1. outward phosphorus transport at the WSi2(112) surface (tetragonal phase, Si termination), 1.2 P atoms/nm², from the lowest-energy site at a depth of 2.15–4.3 Å to the lowest-energy site within 2.15 Å below the surface: RPBE on rescaled rev-vdW-DF2 geometries (remark: not checked against measurements; metastable, as a structure with a displaced host atom lies over 1 eV lower; the saddle leads to a state with a displaced host atom; not the effective barrier, as the route passes a lower minimum that would trap the atom) E_TS − E_IS without zero-point energy -0.01 eV
2. O diffusion away from the bulk at the Sc-terminated ScSi(010) surface, axes c < a < b, the most weakly bound atom of an adsorbed layer of 10.3 O atoms/nm² (6 per cell), with the others left on the surface, from its most stable site up to 2.15 Å deep to that on the surface: r2SCAN+rVV10 on rescaled rev-vdW-DF2 geometries (remark: not checked against measurements; a whole plane shifted sideways, so it may depend on the slab's size; metastable, as a structure with another adatom moved lies lower; the saddle leads to a state with another adatom moved; not the effective barrier, as the route passes a lower minimum that would trap the atom) E_TS − E_IS without zero-point energy 0.16 eV
3. S diffusion away from the bulk at the Si-terminated NiSi2(111) surface, 2.0 S atoms/nm², from the lowest-energy site at a depth of 2.58–5.16 Å to the lowest-energy site within 2.58 Å below the surface: RPBE on rescaled rev-vdW-DF2 geometries (remark: not checked against measurements; a whole plane shifted sideways, so it may depend on the slab's size; not the effective barrier, as the route passes a lower minimum that would trap the atom) E_TS − E_IS without zero-point energy 0.45 eV
4. outward O diffusion at the N-terminated (10-11) surface of ε-TaN, O_sub → O_ads between lowest-energy sites, starting depth ≤ 2.15 Å, weakest-bound of 4 adatoms per cell (4.8 nm⁻²), the rest coadsorbed: BEEF-vdW on rescaled rev-vdW-DF2 geometries (remark: not checked against measurements; metastable, as a structure with another adatom moved lies lower; the saddle leads to a state with a displaced host atom; the saddle leads to a state with another adatom moved; not the effective barrier, as the route passes a lower minimum that would trap the atom) E_TS − E_IS without zero-point energy 1.37 eV
5. O migration toward the interior of θ-CuAl2 at its Al-terminated (001) surface, 5.5 oxygen adatoms per square nanometer (4 per cell), all left on the surface but the most weakly bound, which moves from its best buried site no deeper than 2.15 Å to its best site 2.15 to 5 Å deep: r2SCAN+rVV10 on rescaled rev-vdW-DF2 geometries (remark: not checked against measurements; not the effective barrier, as the route passes a lower minimum that would trap the atom) E_TS − E_IS without zero-point energy 1.56 eV
6. inward hopping of O at the Ir (100) facet, 1.7 O atoms/nm², from the lowest-energy site within 2.15 Å below the surface to the lowest-energy site at a depth of 2.15–4.3 Å: r2SCAN+rVV10 on rescaled rev-vdW-DF2 geometries (remark: not checked against measurements; the real surface reconstructs, unlike this one; the saddle leads to a state with a displaced host atom; not the effective barrier, as the route passes a lower minimum that would trap the atom) E_TS − E_IS without zero-point energy 1.84 eV
7. diffusion of subsurface P toward the Si/Ti-terminated TiSi(210) surface, axes b < c < a, 1.0 P atoms/nm², from its most stable site 2.15 to 4.3 Å deep to that up to 2.15 Å deep: BEEF-vdW on rescaled rev-vdW-DF2 geometries (remark: not checked against measurements; metastable, as a structure with a displaced host atom lies over 1 eV lower; the saddle leads to a state with a displaced host atom; not the effective barrier, as the route passes a lower minimum that would trap the atom) E_TS − E_IS without zero-point energy 0.84 eV
8. outward sulfur transport at the MoSi2(112) surface (tetragonal phase, Si termination), 1.2 S atoms/nm², from the lowest-energy site at a depth of 2.15–4.3 Å to the lowest-energy site within 2.15 Å below the surface: rev-vdW-DF2 (remark: not checked against measurements; metastable, as a structure with a displaced host atom lies over 1 eV lower; the saddle leads to a state with a displaced host atom; not the effective barrier, as the route passes a lower minimum that would trap the atom) E_TS − E_IS without zero-point energy 0.97 eV